| crystal | symmetry | theory | result |
|---|---|---|---|
| In2TaVO8 | Amm2 | GGA-PBE | mean distance from Ta to its 4 nearest neighbours 1.865 Å |
| Y4TaSbNb2O16 | C2 | GGA-PBEsol | mean distance from Ta to its 4 nearest neighbours 1.912 Å; mean distance from Sb to its 4 nearest neighbours 1.947 Å |